Within DFT-PBE, W4NbMoC6 [No. 8] (remark: doubtful: it includes the strain energy of another functional's geometry) is found to have a formation energy from the elements of -0.21 eV per atom. A neutral Ti vacancy defect in BaPbTi2O6 [No. 44] (30-atom supercell, elemental reference states) was studied in r2SCAN+rVV10, where its defect formation energy equals 13.68 eV. Ge2BiSb3Se8 [Cm] was studied in PW91 (remark: doubtful: it includes the strain energy of another functional's geometry), where its formation energy from the elements equals -0.20 eV per atom. Within PET-OMat-S (machine-learned potential), Nb2WMo [P2/m] is found to have a bulk modulus of 222 GPa. A neutral Ge vacancy (6-fold site) in TiReGe [P31m] (27-atom cell, from the pure elements) was studied in rSCAN (remark: doubtful: it includes the strain energy of another functional's geometry), where its defect formation energy equals 3.45 eV. A Ni substitutional in alpha-wolfram (substituted fraction x = 1/32) was studied in DFT (r2SCAN) (remark: doubtful), where its substitutional energy equals 1.30 eV. the caesium triiodide (001) surface [No. 62] (15.1 Å thick film) was studied in DFT (LDA), where its CBM depth below vacuum equals 4.27 eV. Sc2Co2SnSi [No. 42] was studied in DFT-PBEsol, where its atomic volume equals 15.7 Å³/atom. the Mg2Sn3O8 (100) surface [No. 12] (9.9 Å thick film) was studied in PBE+D3(BJ) (remark: doubtful: it includes the strain energy of another functional's geometry), where its surface energy per unit area equals 0.86 J/m^2. Within PET-MAD-S 1.6 (machine-learned potential), Cu2In2STe2Se [P1] is found to have an atomic volume of 26.3 Å³/atom. A neutral Cd vacancy defect in spinel cadmium indium oxide (28 atoms per supercell) was studied in DFT-PBE, where its net magnetic moment of the simulation cell (spin only) equals 2 μB and its maximum local spin moment equals 0.505 μB. Within PBE+D3(BJ), TiZrNTe2 [No. 160] is found to have a bulk modulus of 63 GPa. Y2Hf2ZrTi3 [No. 42] was studied in DFT-PBE, where its density equals 6.973 g cm⁻³, its mean nearest-neighbour distance equals 2.997 Å, its a-axis lattice constant equals 6.430 Å, its b equals 9.989 Å, its cell length c equals 11.41 Å and its Zr–neighbour distance averaged over the 12 closest atoms equals 3.215 Å. Nb3Cd [No. 223] was studied in MACE-MPA-0 (machine-learned potential), where its formation energy from the elements equals 0.17 eV per atom. KPb2 [No. 227] was studied in DFT (LDA) (remark: doubtful: the k-mesh, or the interpolation on it, may be too coarse), where its electronic density of states near the Fermi level (within about 0.4 eV) equals 0.403 states/eV per atom. the CoPd (100) surface [No. 59] (7.9 Å thick film) was studied in DFT-PBEsol, where its magnetic moment per atom equals 1.13 Bohr magnetons per atom. The (10-11) surface of PdNi4 [R-3m] (4.4 Å film) was studied in MEAM (force field), where its surface energy per unit area equals 1.84 J/m^2. Within PBE+D3(BJ), the (10-10) surface of LiI [P63mc] (11.9 Å film) is found to have a valence band maximum below the vacuum level of 6.53 eV. In experiments on LiI (Fm-3m), the ionisation energy is 7.3 eV (photoemission threshold). Within DFT-PBE, TaSiC2 [No. 156] is found to have a formation energy from the elements of 0.00 eV per atom. the IrCoGe2 (001) surface [No. 4] (4.8 Å thick film) was studied in MACE-MPA-0 (machine-learned potential), where its surface energy per unit area equals 1.08 J/m^2. VSnS4 [No. 12] was studied in PBE+D3(BJ), where its electronic density of states near the Fermi level (within about 0.2 eV) equals 0.435 states/eV per atom, its spin polarisation in the vicinity of the Fermi level equals 58.22 % and its maximum local spin moment equals 0.710 μB. A nanosheet of boron nitride was studied in HSE06@PBE, where its CBM depth below vacuum equals 0.99 eV. Within DFT-PBE, the elemental silver (001) surface [No. 225] (6.2 Å thick film) is found to have an electronic density of states near the Fermi level (within about 0.2 eV) of 0.340 states/eV per atom. Within SevenNet-l3i5 (machine-learned potential), Mg substituting for In (site 2 of 2) in In2GaP3 [No. 156] (substituted fraction x = 1/8) is found to have a substitutional energy of -0.50 eV. Co substituting for Ni (16-fold site) in ZrNi5 [No. 216] (substituted fraction x = 1/20) was studied in DFT (LDA), where its maximum local spin moment equals 1.512 μB. antiperovskite Sr3SnO [Pm-3m] was studied in DFT-PBE (remark: doubtful), where its G_VRH equals 34.86 GPa, its Hill-averaged Young's modulus equals 82.82 GPa, its elastic constant C11 equals 84.33 GPa, its elastic constant C12 equals 24.16 GPa, its elastic constant C44 equals 38.47 GPa and its Poisson's ratio (Hill) equals 0.188. Within r2SCAN+D3(BJ), a (110)-oriented film of gallium(III) nitride (ca. 10 Å thick, outermost gallium exchanged for scandium) is found to have a CBM depth below vacuum of 1.80 eV. Within HSE06@PBE, a neutral Se vacancy defect (site 3 of 3) in Cd2SSe [No. 156] (36 atoms per supercell) is found to have a theoretical largest gap near EF of 1.722 eV and a theoretical occupied-unoccupied gap of 1.722 eV. Within DFT-PBE, the (111) surface of NaTl-type LiZn [Fd-3m] (10.7 Å film) is found to have a mean nearest-neighbour distance of 2.617 Å, a geometric slab thickness excluding atomic radii of 9.823 Å and a shortest interatomic distance of 2.521 Å. the lanthanum copper oxyselenide (100) surface [No. 129] (4.0 Å thick film) was studied in r2SCAN+D4, where its valence band maximum below the vacuum level equals 4.04 eV. Within PET-OMat-S (machine-learned potential), Mn substituting for Sn in SnGe5 [No. 156] (substituted fraction x = 1/4) is found to have a substitutional energy of 1.10 eV. A (110)-oriented film of NaBi (film thickness ~14 Å, {100}-oriented with respect to the parent cubic axes, Cd in place of the outermost Na) was studied in WC (remark: doubtful), where its electronic density of states near the Fermi level (within about 0.2 eV) equals 0.468 states/eV per atom.